| compound | space group | method | E_form [eV/atom] |
|---|---|---|---|
| tetragonal CuAlS₂ | P-4m2 | MS0 | -0.89 |
| trigonal InAl₅As₃P₃ | P3m1 | r2SCAN | -0.61 |